Computed values

- atomic O adsorbed on bare ZrN(100), coverage 0.73 per nm²: r2SCAN+rVV10 (remark: the program warned about an electronic state; a bond of the surface opens) shortest bond from adsorbate O to surface Zr 1.78 Å
- MeOH adsorbed on bare monoclinic ZrO2(-111), coverage 0.75 per nm², intact: r2SCAN+rVV10 shortest bond from adsorbate O to surface Zr 2.26 Å, shortest hydrogen bond (O-H···O, from the adsorbate's H to the acceptor) 1.50 Å, largest change in O-H bond length on adsorption 0.078 Å, largest change in C-O bond length on adsorption 0.009 Å, largest change in C-H bond length on adsorption -0.008 Å
- SiH2OCH3 adsorbed on Si-terminated ZrSi2(021) (axes c < a < b): rev-vdW-DF2 shortest bond from adsorbate O to surface Zr 2.35 Å, shortest bond from adsorbate Si to surface Si 2.31 Å, shortest bond from adsorbate Si to surface Zr 3.31 Å, C-H bond length within the adsorbate 1.10 Å, C-O bond length within the adsorbate 1.44 Å, O-Si bond length within the adsorbate 1.71 Å